Simulation summary

We ran PBE on TbPtGe (space group Pnma) (remark: 4f moments left out) and found that its net magnetic moment is 0.00 μB per atom.
When BaPb2Cl6 (space group Pnma) is calculated with HSEsol, the net magnetic moment is 0.00 μB per atom.
We ran r2SCAN+rVV10 on Al₂TeSe₂ (space group I4₁md) and found that its net magnetic moment is 0.00 μB per atom.
When SrTiO₃ (space group Ima2) is calculated with r²SCAN, the net magnetic moment is 0.00 μB per atom.
When CuCo2O3 (space group P3m1) is calculated with HSE06, the net magnetic moment is 0.00 μB per atom.
We ran r2SCAN+rVV10 on MnCoPt₂ (space group I4̄m2) and found that its net magnetic moment is 0.57 μB per atom.
We ran r2SCAN+rVV10 on SnBr₂ (space group I4₁/amd) and found that its net magnetic moment is 0.00 μB per atom.
We ran r²SCAN on Heusler Ni₂MnGe (space group Fm3̄m) and found that its net magnetic moment is 1.08 μB per atom.
When FeF₂ (space group P3̄m1) is calculated with r2SCAN+rVV10, the net magnetic moment is 0.00 μB per atom. In the lab, FeF2 (amorphous) shows a saturation moment per atom of 1.3 μB (film, approximate; saturated at high field, below 21 K, magnetization).
When Na₂CuIO₆ (space group P2₁/c) is calculated with r²SCAN, the net magnetic moment is 0.20 μB per atom.
We ran r²SCAN on GdIr₃B₂ (space group P6/mmm) (remark: the magnetic order is undecided) and found that its net magnetic moment is 1.21 μB per atom.
When Ba₂CrS₃ (space group P4/nmm) is calculated with r²SCAN, the net magnetic moment is 0.67 μB per atom.
We ran r2SCAN+D4 on AlSbCl₈ (space group Cmcm) and found that its net magnetic moment is 0.00 μB per atom.
When HfMoC2 (space group Pnma) is calculated with r²SCAN, the net magnetic moment is 0.00 μB per atom.
We ran r²SCAN on CrO2 (space group C2/m) and found that its net magnetic moment is 0.67 μB per atom. In the lab, CrO2 (P42/mnm) shows a saturation moment per atom of 0.677 μB (extrapolated to 0 K).
When Zr5GaGe3 (space group P63/mcm) is calculated with r²SCAN, the net magnetic moment is 0.00 μB per atom.